With r²SCAN, we obtain for C substituting for Si close to the interface between SiO2 and 4H-SiC(11-20) (site in the amorphous SiO2 film, 2.1 Å off interface 2, CN = 4 (O)) (remark: one site in one model; shallow levels aren't counted; includes a wider rearrangement of the stack; its rebonding leaves an atom further out short of a bond; involves a charge that breaks a bond of the interface's own; its depth differs with its charge) a favoured charge state with the Fermi energy at the 4H-SiC VBM of 2 e and an equilibrium charge state at E_F = E_C in 4H-SiC of -2 e.

With RPBE on rescaled rev-vdW-DF2 geometries, we obtain for Pt_Mo defect 2.4 Å beneath the Si-terminated hexagonal MoSi2(10-11) surface (remark: the same calculation in rev-vdW-DF2 missed its lab check on pure metals) an E_sub (Pt replacing Mo, solid Pt and Mo as references) of 0.48 eV and a segregation energy relative to the equivalent site 4.6 Å below the surface (negative if this site is favored) of -0.73 eV.

Calculations on Pd(100) with one Pd atom 1.9 Å below the surface replaced by Ir with rev-vdW-DF2 yield an Ir height above the topmost atoms of the clean surface of -1.93 Å, a displacement Δr of Ir from its nominal lattice site of 0.00 Å, a shortest d(Ir–Pd) of 2.72 Å, a Bader charge of the iridium atom of 0.05 e and a greatest distance moved by a host atom of 0.03 Å.

With CCSD(T)//ωB97X-D3(BJ), we obtain for the gas-phase dissociative electron attachment e⁻ + TeH(OtBu) → Te(OtBu)⁻ + H (remark: not checked against measurements) a thermochemical onset at 0 K of 0.74 eV.